Crystal, Symmetry, Case, Theory, Remark, Result
"Zn/Hf co-substituted AlN in the layered hexagonal phase, kept flat, with cation-site fractions of 8.33% and 8.33%, respectively", -, "film constrained in plane to the (0001) net of the wurtzite phase, equibiaxial strain +1%, alloy modeled by one Al40Zn4Hf4N48 SQS", DFT-LDA, not checked against measurements, ΔE vs. wurtzite film 261.8 meV per formula unit
beta-Ga2O3, C2/m, "Be on Ga's site next to Zr on Ga's site, charge +1, spin 1/2, on the Ga site with 4 O at a mean 1.84 Å and the Ga site with 6 O at a mean 2.00 Å, about C1 symmetry, nucleus: Ga with 4 O at 1.83 to 1.88 Å, 3.35 Å from the atom with the most spin", DD-PBE0 on HSE06 geometries, -, nuclear quadrupole coupling constant (NQCC) of gallium-69 21.9 MHz; Voronoi atomic spin population ρ 0.000 electrons
"unsaturated bond on a Ga atom bonded to three As atoms, close to the interface of Al2O3 on In0.5Ga0.5As(110)", -, "1.2 Å into the In0.5Ga0.5As from interface 1, the upper (110) face of In0.5Ga0.5As against Al2O3, total charge +1, reaction: Ga-H + H in a bond of the channel → bare Ga + H2", DFT (r2SCAN), one path at one site in one model; the bonds that change differ from those named; the reactants have a lower arrangement; not checked against measurements, "initial-state energy relative to an isolated neutral dangling bond, gas-phase H2 and a hole at the valence-band maximum of In0.5Ga0.5As -0.09 eV"
"Zr(NMe2)4 adsorbed on GaN(0001), with NH2 on three in four of the top Ga atoms and NH3 on the rest", -, "undissociated, 0.95 molecules/nm²", rev-vdW-DF2//r2SCAN+rVV10, not checked against measurements; the slab has an unscreened polarization field, adsorption energy (negative if bound) -0.64 eV